DFT results

We ran r2SCAN meta-GGA on the H(i)–Ca(Hf) center in m-HfO2 (net spin 1 μB at charge +2 and 0 μB at charge +1) (remark: the same atoms are lower as another defect; one charge would lose its carrier to a band; such values missed their lab check) and found that its effective harmonic phonon energy of the q = +2 potential energy curve in the +2/+1 configuration coordinate diagram is 22 meV, its relaxation energy in charge state +1, from the equilibrium geometry of charge state +2 is 0.99 eV, its S (q = +1, from the q = +2 geometry) is 29, its effective harmonic phonon energy of the q = +1 potential energy curve in the +2/+1 configuration coordinate diagram is 27 meV and its emission bandwidth at 0 K for electron capture by a center of charge +2 is 0.51 eV.
We ran rev-vdW-DF2 on the band of the C-H stretch of CH2 bonded to C and N (the 3rd highest in wavenumber of 3 such; one mode per cell) at the reacting site after the step O-H* + SiMe3(NC4H8) → O-SiMe2(NC4H8)* + CH4 on amorphous SiO2 surface model (OH coverage = 4.1 nm⁻²) (1.5 nm² cell) (remark: one small patch, and a learned potential made the glass; the product may have lower forms) and found that its mean internuclear distance r of the bonds taking part in the stretch is 1.107 Å.